First-principles data

gas-phase oxidative addition RhCp(CO) + CH3CH2I → Rh(C2H5)CpI(CO) / ωB97X-D3(BJ) / Hirshfeld partial charge on Rh in the reaction product 0.34 e
the gas-phase oxidative addition RhCl3 + HI → RhHCl3I / ωB97X-D3(BJ) (remark: a species has a lower, rearranged form) / Hirshfeld partial charge on Rh in the reaction product 0.37 e
gas-phase oxidative addition Rh(C2H4)Cp + CH3CH2I → Rh(C2H4)(C2H5)CpI / ωB97X-D3(BJ) / Hirshfeld partial charge on Rh in the reaction product 0.38 e
vapor-phase conversion of Rh(CH2CHCH2)(CO)2 into RhH(CH2CHCH2)(NH2)(CO)2 via NH3 oxidative addition / ωB97X-D3(BJ) (remark: a species has a lower, rearranged form) / Hirshfeld partial charge on Rh in the reaction product 0.34 e
the gas-phase oxidative addition Rh(C2H4)(acac) + SiH4 → RhH(C2H4)(SiH3)(acac), acac: acetylacetonate / ωB97X-D3(BJ) (remark: the bond is only partly broken in the product) / Hirshfeld partial charge on Rh in the reaction product 0.30 e
gas-phase oxidative addition Rh(EtCp) + Si2H6 → Rh(EtCp)(SiH3)2 / ωB97X-D3(BJ) (remark: a species has a lower, rearranged form) / Hirshfeld partial charge on Rh in the reaction product 0.23 e
vapor-phase conversion of RhCl(PF3)2 into RhHClI(PF3)2 via HI oxidative addition / ωB97X-D3(BJ) / Hirshfeld partial charge on Rh in the reaction product 0.20 e
vapor-phase conversion of Rh(CH2CHCH2)(CO)2 into RhH(CH2CHCH2)(OH)(CO)2 via H2O oxidative addition / ωB97X-D3(BJ) (remark: a species has a lower, rearranged form) / Hirshfeld partial charge on Rh in the reaction product 0.36 e